According to PBEsol on rescaled r2SCAN geometries, a free-standing 0.6 nm thick (001) film of PtSi in Pnma (8 atomic layers, both faces Si-terminated and cut 0.66 Å above the next Pt layer, 300 K, current along [100]) (remark: not checked against measurements) has a ballistic Landauer conductance per unit width at μ − E_F = -0.2 eV of 3.88 G₀/nm, a ballistic Landauer conductance per unit width at μ − E_F = -0.1 eV of 3.47 G₀/nm, a ballistic Landauer conductance per unit width at μ − E_F = +0.1 eV of 3.73 G₀/nm and a ballistic Landauer conductance per unit width at μ − E_F = +0.2 eV of 3.58 G₀/nm.